crystal  space group  case  method  result
Ge2SiN4  Cc  +3% biaxial strain in the (100) plane  PET-MAD-S 1.6 (machine-learned potential)  energy relative to the unstrained cell 25.97 meV/atom; mean in-plane stress, positive in tension 12.76 GPa
Ge3Si11  R3m  +1% uniaxial strain along [0001]  DFT (PBEsol)  energy relative to the unstrained cell 1.018 meV/atom; uniaxial stress, positive in tension 1.613 GPa
yttrium orthoaluminate (YAlO3)  R32  +2% biaxial strain in the (0001) plane  MACE-MPA-0 (machine-learned potential)  energy relative to the unstrained cell 9.466 meV/atom; mean in-plane stress, positive in tension 6.361 GPa
HfTi2Se6  -  2D form, +1.2% uniaxial strain in its plane, at right angles to a shortest lattice vector  DFT (PBEsol)  energy relative to the unstrained cell 0.871 meV/atom; uniaxial stress, positive in tension 0.783 N/m